Simulation summary

the gas-phase reaction B2H6 → 2 BH3
functional: optB88-vdW//PBE0-D3(BJ)
remark: not checked against measurements
ΔH_diss at 298 K: 166.3 kJ/mol

gas-phase reaction [GaH2(SH)]2 → 2 GaH2(SH)
functional: r²SCAN-D4//PBE0-D3(BJ)
remark: not checked against measurements
dissociation enthalpy ΔH at 298 K: 128.3 kJ/mol

gas-phase reaction [GaCl2(NH2)]2 → 2 GaCl2(NH2)
functional: r²SCAN-D4//PBE0-D3(BJ)
remark: not checked against measurements
dissociation enthalpy ΔH at 298 K: 230.2 kJ/mol

gas-phase reaction [Pb(OMe)2]2 → 2 Pb(OMe)2
functional: CCSD(T)//PBE0-D3(BJ)
remark: not checked against measurements
dissociation enthalpy ΔH at 298 K: 177.7 kJ/mol

the gas-phase reaction W2Cl10 → 2 WCl5
functional: optB88-vdW//PBE0-D3(BJ)
remark: not checked against measurements; spin-orbit coupling is treated only roughly; a ground state's spin is unsure
ΔH_diss at 298 K: 65.7 kJ/mol

gas-phase reaction Hf2Cl8 → 2 HfCl4
functional: RPBE//PBE0-D3(BJ)
remark: not checked against measurements
ΔH_diss at 298 K: -27.2 kJ/mol

gas-phase reaction [AgMe]2 → 2 AgMe
functional: CCSD(T)//PBE0-D3(BJ)
remark: not checked against measurements
dissociation enthalpy ΔH at 298 K: 77.5 kJ/mol

the gas-phase reaction [BMe2(OiPr)]2 → 2 BMe2(OiPr)
functional: ωB97M(2)//PBE0-D3(BJ)
remark: not checked against measurements; the dimer is a loose pair
dissociation enthalpy ΔH at 298 K: 16.3 kJ/mol

gas-phase reaction [InH2(NH2)]2 → 2 InH2(NH2)
functional: CCSD(T)//PBE0-D3(BJ)
remark: not checked against measurements
dissociation enthalpy ΔH at 298 K: 210.6 kJ/mol

gas-phase reaction Mo2O2F8 → 2 MoOF4
functional: ωB97M-V//PBE0-D3(BJ)
remark: not checked against measurements
ΔH_diss at 298 K: 57.0 kJ/mol

the gas-phase reaction [B(SiH3)3]2 → 2 B(SiH3)3
functional: CCSD(T)//PBE0-D3(BJ)
remark: not checked against measurements
dissociation enthalpy ΔH at 298 K: 210.0 kJ/mol

gas-phase reaction Mo2O4F4 → 2 MoO2F2
functional: ωB97M-V//PBE0-D3(BJ)
remark: not checked against measurements
ΔH_diss at 298 K: 34.2 kJ/mol

gas-phase reaction [La(OEt)3]2 → 2 La(OEt)3
functional: ωB97M-V//PBE0-D3(BJ)
remark: not checked against measurements
dissociation enthalpy ΔH at 298 K: 224.7 kJ/mol
Gibbs energy change on reaction at 298 K and 1 bar: 152 kJ/mol
Gibbs energy change on reaction at 500 K and 1 bar: 100 kJ/mol
Gibbs energy change on reaction at 700 K and 1 bar: 49 kJ/mol

the gas-phase reaction [Ca(Me-amd)2]2 → 2 Ca(Me-amd)2, Me-amd: N,N'-dimethylacetamidinato
functional: r²SCAN-D4//PBE0-D3(BJ)
remark: not checked against measurements
dissociation enthalpy ΔH at 298 K: 174.3 kJ/mol

gas-phase reaction [BMe2(OtBu)]2 → 2 BMe2(OtBu)
functional: CCSD(T)//PBE0-D3(BJ)
remark: not checked against measurements
dissociation enthalpy ΔH at 298 K: 26.5 kJ/mol

gas-phase reaction [Li(OMe)]2 → 2 Li(OMe)
functional: PBE0-D3(BJ)
remark: not checked against measurements
dissociation enthalpy ΔH at 298 K: 237.8 kJ/mol
reaction entropy at 298 K and 1 bar: 127 J/(mol K)